[HISS] tetragonal Cu₃CS₄ (I-42m), +1% uniaxial strain along [001], other dimensions held: E_strain = 0.687 meV per atom, uniaxial stress (+ tensile, − compressive) = 1.296 GPa
[DFT-PBEsol] tetragonal HfCo₄Al₅ (P4/mmm): DOS within ~0.2 eV of EF = 0.437 states/eV per atom
[TASK] monoclinic CsK₂TlCl₄ (P2/m): energy at which optical absorption first reaches 10 per micrometre = 6.471 eV, reflectance at 589 nm = 4.884 %, optical constant n at 589 nm = 1.567, extinction coefficient k at 589 nm = 0.000, optical constant n at 193 nm = 2.070, extinction coefficient k at 193 nm = 0.095
[HSEsol] tetragonal Pb₄SnS₄Te (I4mm), +1% uniaxial strain along [100]: calculated lowest direct bandgap = 0.854 eV